Simulation summary

| Formula | Space group | Case | Method | Remark | Result |
|---|---|---|---|---|---|
| In7P6As | R3m | S substituting for P (site 6 of 6), 16.7% S | DFT (PBEsol) | - | calculated E_LUMO − E_HOMO 0.000 eV |
| InGa6Sb7 | Cm | neutral Ga vacancy (site 4 of 6), 42-atom cell | r2SCAN+D3(BJ) | doubtful: the moment doesn't fit the electron count, so bands are partly filled on this k-mesh | calculated E_LUMO − E_HOMO 0.000 eV |
| tetragonal NiK2Br5 | I4mm | - | hybrid DFT (HSE06) | - | calculated E_LUMO − E_HOMO 0.857 eV; maximum local spin moment 1.163 μB |
| HfSTe | - | Ti at the Hf position (12-fold site) in a sheet, 1 in 12 | GAM | - | calculated E_LUMO − E_HOMO 0.000 eV |
| monoclinic Ga4As3Sb | Cm | Te at the Sb position (site 2 of 2), 1 in 6 | DFT (PBEsol) | - | calculated E_LUMO − E_HOMO 0.000 eV |
| Li2TlAlSe4 | I-4 | neutral Tl vacancy, 40-atom cell | r2SCAN0 | - | calculated E_LUMO − E_HOMO 1.892 eV; total magnetic moment per cell 1 μB; maximum local spin moment 0.287 μB |
| trigonal Ga7InTe4S4 | P3m1 | As at the Te position (site 2 of 4), 1 in 12 | rVV10 | doubtful: the cell isn't fully relaxed | calculated E_LUMO − E_HOMO 0.000 eV |
| gamma-tungsten(VI) oxide | - | Sn at the W position (site 1 of 2), 1 in 8 | TASK | - | calculated E_LUMO − E_HOMO 0.000 eV |
| monoclinic RuMgLi2O4 | P2/m | - | hybrid DFT (HSE06) | - | calculated E_LUMO − E_HOMO 1.928 eV; maximum local spin moment 1.314 μB |
| rhombohedral In7P3As4 | R3 | - | vdW-DF-cx | - | calculated E_LUMO − E_HOMO 0.093 eV |
| Ga7P2Sb5 | Cm | Si substituting for Ga (site 1 of 7), 1 in 21 | DFT (PBEsol) | - | calculated E_LUMO − E_HOMO 0.000 eV |
| monoclinic AlGa4InSb6 | P2 | neutral antisite In on the Ga sublattice (site 2 of 2), 24-atom cell | DFT (PBEsol) | - | calculated E_LUMO − E_HOMO 0.100 eV |
| orthorhombic In2PAs | Pca21 | - | hybrid DFT (HSE06) | - | calculated E_LUMO − E_HOMO 0.099 eV |
| orthorhombic Ga3InP4 | Amm2 | Te at the P position (next to 4 Ga), 1 in 16 | hybrid DFT (HSE06) | - | calculated E_LUMO − E_HOMO 0.000 eV |
| trigonal AlGa2NP2 | P3m1 | - | optB88-vdW | - | calculated E_LUMO − E_HOMO 0.000 eV |
| tetragonal Cu2CaSrF8 | I-4 | neutral Li at an interstitial site, 24-atom cell | hybrid DFT (HSE06) | - | calculated E_LUMO − E_HOMO 0.114 eV; total magnetic moment per cell 3 μB; maximum local spin moment 0.818 μB |
| tetragonal LaVO4 | I41/amd | Cd substituting for V, 1 in 6 | hybrid DFT (HSE06) | doubtful | calculated E_LUMO − E_HOMO 0.000 eV; total magnetic moment per cell 1 μB; maximum local spin moment 0.168 μB |
| orthorhombic NaCN4H3O | Pmma | P at the C position, 1 in 4 | DFT (LDA) | - | calculated E_LUMO − E_HOMO 0.515 eV |
| triclinic Sn5Ge2Si9 | P1 | Ga at the Ge position (next to 1 Ge, 1 Si and 2 Sn), 1 in 4 | hybrid DFT (HSE06) | - | calculated E_LUMO − E_HOMO 0.000 eV |
| monoclinic Al5In2P3Sb4 | Cm | neutral Al vacancy (site 5 of 5), 42-atom cell | PBEsol0 | doubtful: the moment doesn't fit the electron count, so bands are partly filled on this k-mesh | calculated E_LUMO − E_HOMO 0.000 eV; total magnetic moment per cell 1.5 μB; maximum local spin moment 0.134 μB |
| CdHg3ZnS5 | Cm | - | DFT (LDA) | - | calculated E_LUMO − E_HOMO 0.000 eV |
| Na5GaGe2 | P21/m | neutral Ga-on-Na antisite (12-fold site), 32-atom cell | hybrid DFT (HSE06) | - | calculated E_LUMO − E_HOMO 0.133 eV |
| cubic SnCd4GeO8 | F-43m | neutral Sn vacancy, 56-atom cell | hybrid DFT (HSE06) | - | calculated E_LUMO − E_HOMO 1.047 eV; total magnetic moment per cell 4 μB; maximum local spin moment 0.819 μB |
| monoclinic H2MnAsO5 | C2/c | neutral As vacancy, 36-atom cell | DFT (LDA) | not the ground state | calculated E_LUMO − E_HOMO 0.025 eV |
| monoclinic CdCu2GeS3Te | Cm | As at the S position (site 1 of 2), 1 in 12 | vdW-DF2 | - | calculated E_LUMO − E_HOMO 0.000 eV |
| orthorhombic SnZnAg2S2Te2 | Fmm2 | Al at the Sn position, 1 in 4 | DFT (PBEsol) | - | calculated E_LUMO − E_HOMO 0.000 eV |
| Cu2ZnGeTe4 | I-4 | P substituting for Cu (site 2 of 2), 12.5% P | hybrid DFT (HSE06) | - | calculated E_LUMO − E_HOMO 0.000 eV |
| orthorhombic Ga2In2AsSb3 | Amm2 | - | hybrid DFT (HSE06) | - | calculated E_LUMO − E_HOMO 0.021 eV |
| trigonal GaIn5As3Sb3 | P3m1 | - | rev-vdW-DF2 | - | calculated E_LUMO − E_HOMO 0.000 eV |
| trigonal BiSb23Te24 | P3m1 | - | r2SCANh | doubtful | calculated E_LUMO − E_HOMO 0.163 eV |
| monoclinic TiCrAgS4 | P2/m | Cd at the Cr position, 1 in 4 | optPBE-vdW | doubtful: the moment doesn't fit the electron count, so bands are partly filled on this k-mesh | calculated E_LUMO − E_HOMO 0.000 eV |
| cubic AlCoMn2 | F-43m | W at the Co position, 12.5% W | SOGGA11 | doubtful | calculated E_LUMO − E_HOMO 0.000 eV |